Computed values

When the reaction Si3H8* → SiH3SiH2* + SiH3* on Si-terminated IrSi(011) (axes b < a < c) precovered with 4.4 PF3 per nm² (1.57 nm² cell) is calculated with harmonic transition-state theory on RPBE//rev-vdW-DF2 (remark: the surface itself rearranges; a bond is so stretched that an adsorbate may be little more than its pieces; an adsorbed state may be short-lived; further bonds break past the saddle), the lg(k_rev/s⁻¹) at 300 °C, site-normalised, unit coverages is -0.8. When an O atom (bonded to 1 Ga and 3 Zn; 2.77 Å from the defect) at an O vacancy holding two H (charge +2; as one H on metal and a hydroxyl; the missing O was bonded to 2 Ga and 1 Zn; nearest metals Ga at 1.7 Å, Zn at 2.0 Å, Ga at 2.9 Å, Zn at 3.0 Å and Ga at 3.3 Å) in amorphous GaZnO_x (Ga/Zn = 1/5) is calculated with HSE06 on r2SCAN geometries (remark: such values missed their lab check; a learned potential made the glass; the sign means little, as η is near 1), the electric quadrupole coupling constant C_Q of the O-17 nucleus is -2.19 MHz. We ran r2SCAN+rVV10//rev-vdW-DF2 on the step in which adsorbed CH2CHCCCHCHC and adsorbed O react to give adsorbed CHCHCCCHCHC and adsorbed OH on Ir(100) (remark: not checked against measurements) and found that its ΔE_rxn (species adsorbed separately) is -0.43 eV. We ran rev-vdW-DF2 on N,N'-dimethylacetamidinate detachment from adsorbed Al(Me-amd)(CH3)2 on cobalt (0001), leaving Al(CH3)2* and Me-amd* (Me-amd: N,N'-dimethylacetamidinate) (remark: this method missed its lab check; the top lies below the separated reactants or products) and found that its barrier height from the adsorbed reactant to the transition state is 0.29 eV and its ETS relative to the gas-phase reactant is -1.38 eV.